DFT results

PBEsol+D3(BJ) predicts that chalcopyrite ZnSiP2 (I-42d) has a computed smallest direct gap of 1.187 eV. In experiments on it, the smallest direct gap is 2.96 eV (298 K).

PBE0-1/3 predicts that PbB2ZrS3O3 (P1) has a computed smallest direct gap of 4.832 eV.

HSE06 predicts that Mg2SeTe (I-42d) (+1.2% biaxial strain in the (001) plane) has a computed smallest direct gap of 3.131 eV.

MVS predicts that ordered In0.5Al0.5P0.5Sb0.5 (R3m) has a computed smallest direct gap of 0.553 eV.